Computed values

Crystal  System  Functional  Remark  Result
gas-phase electron-impact dissociative ionization Zn(OSiH₃) + e⁻ → Zn⁺ + SiH₃O + 2e⁻  -  CCSD(T)//ωB97X-D3(BJ)  not checked against measurements  0 K thermochemical limit for the reaction 11.59 eV
gas-phase dissociation InMe3(thf) → InMe3 + THF  thf: tetrahydrofuran  r2SCAN-D4//ωB97X-D3(BJ)  not checked against measurements  bond dissociation energy (BDE) at 0 K 0.59 eV